First-principles data

compound; space group; functional; DOS(EF) [per eV per atom]
Ba2MgRh4Sb3; P-4m2, No. 115; r2SCAN; 0.70
MgNbIr2; I4/mmm, No. 139; r2SCAN; 0.26
HfPd2Si2; I4/mmm, No. 139; r2SCAN; 0.42
Y3Pt2AuIn3; P-62m; r2SCAN; 0.48
La2Ag3; Fdd2, No. 43; r2SCAN; 1.04
SrBi3; Pm-3m, No. 221; r²SCAN+rVV10; 0.42
Sr2AgGe; P21/m, No. 11; r2SCAN; 0.62
Ta6NbGa; Pm-3; r2SCAN; 0.66
ZrCrP; Pnma, No. 62; r2SCAN; 0.26
Zr2NbRh5; Pbam, No. 55; r2SCAN; 0.43
Ca2Y3S6; C2/m; r2SCAN; 0.24
TaNb2Ru; P4/mmm; r2SCAN; 0.46
Sr3Cu3Zn; Cmcm, No. 63; r2SCAN; 0.43
Ti4Ta2In3N3; C2/c, No. 15; r2SCAN; 0.48
Zr2Fe3Ga; P63/mmc, No. 194; r2SCAN; 0.80
La4SiTe2S; P2/m, No. 10; r²SCAN+rVV10; 0.42
PdCuSn2; P21/m; r2SCAN; 0.32
La6SnP2Te3; C2/m, No. 12; r²SCAN+rVV10; 0.41
UNb2O7; Cmcm, No. 63; r²SCAN+U; 0.023
HfVCAs; P63mc; r2SCAN; 0.18
Cr2MnPt9; P4/mmm, No. 123; r2SCAN; 0.95
Fe2Pd5Au5; C2/m, No. 12; r2SCAN; 0.52
Mg2Rh2Ga; P4/mbm, No. 127; r2SCAN; 0.24
Sr2Pt4InGe3; P-4m2; r2SCAN; 0.51